DFT results

Calculations on Hf3TiC4 in Pm-3m, no. 221 with r2SCAN meta-GGA yield an elastic constant (C11) of 516 GPa, an elastic constant (C12) of 110 GPa and an elastic constant (C44) of 184 GPa.

Calculations on La2Rh4AgSb3 in P-4m2 with r2SCAN meta-GGA yield a shear modulus of 33.0 GPa, a Young's modulus of 91.0 GPa, a Poisson ratio of 0.38, a density of 9.08 g/cm³, a hydrostatic bulk modulus of 124 GPa and a universal anisotropy index of 0.68.